r2SCAN run on YbCuGe (space group P6_3/mmc, #194) finished: volume-specific absorption cross-section σ_abs/V of a small sphere in H₂O (400–700 nm) = 33 μm²/μm³, volume-specific absorption cross-section σ_abs/V of a small sphere in H₂O (700–1350 nm) = 4.4 μm²/μm³